Simulation summary

HISS predicts that Al4Ga2N3As3 (Cm) (+1.6% strain along [100], no Poisson relaxation) (remark: doubtful: this method may have relaxed the cell to another structure than the given one) has a calculated smallest direct gap of 1.080 eV, an energy relative to the unstrained cell of -4.063 meV/atom and a uniaxial stress, positive in tension of -4.472 GPa. DFT-PBEsol predicts that TiHfSi (Ima2) (remark: without LO-TO splitting) has a highest zone-center phonon of 401 cm-1. Stillinger-Weber (force field) gives Cd2STe (Pmn21) (at 1.5 GPa) a lowest optical phonon at the zone centre (negative if imaginary) of 59.55 cm⁻¹. MEAM (force field) gives rock-salt niobium carbide (Fm-3m) (-1% isotropic strain within the (110) plane) an energy relative to the unstrained cell of 4.595 meV/atom and a mean in-plane stress, positive in tension of -6.273 GPa. DFT-r2SCAN gives NbHfN2 (P-6m2) (1:1 superlattice) a density of states within about 0.4 eV of the Fermi level of 0.346 states/eV per atom, a Drude plasma energy (mean over directions) of 4.274 eV, a Drude plasma energy (in the basal plane) of 3.575 eV, a Drude plasma energy (along c) of 5.407 eV, a resistivity times mean free path, ρλ (mean over directions) of 13.60 10⁻¹⁶ Ω m² and a resistivity times mean free path, ρλ (in the basal plane) of 18.91 10⁻¹⁶ Ω m². DFT-PBEsol gives MoY6O12 (R-3) (uniaxial strain ∥ [11-20]: +3%) a lowest optical phonon at the zone centre (negative if imaginary) of 97.34 cm⁻¹, a mean electronic relative permittivity of 4.912 and a long-wavelength refractive index (mean over directions) of 2.216. HISS gives Nb2Mg3O8 (C2/m) (uniaxial strain ∥ [001]: -4.5%) a volume of 11 Å³/atom. DFT-PBEsol gives CuRh (P4/nmm) a resistivity at 300 K of 13 μΩ cm. GFN1-xTB (tight binding) gives Al5InAs3P3 (P3m1) (-3% isotropic strain within the (0001) plane) an energy relative to the unstrained cell of 17.33 meV/atom and a mean in-plane stress, positive in tension of -4.315 GPa. DFT-PBEsol predicts that AgZnLa2Ge2 (P-6m2) has a formation energy of -0.7 eV/atom. MACE-MPA-0 (machine-learned potential) predicts that Co5Ag2 (I4/mmm) (remark: without LO-TO splitting) has a highest zone-center phonon of 205 cm-1. DFT-r2SCAN gives CaAgF4 (I4/mcm) (remark: without LO-TO splitting) a highest zone-center phonon of 440 cm-1.